PBEsol+SOC run on SnRaLiNaSe₄ (I-4) (remark: doubtful: it includes the strain energy of another functional's geometry) finished: energy of mixing from Li2RaSnSe4 and Na2RaSnSe4 in the I-42m structure = -9.821 meV/atom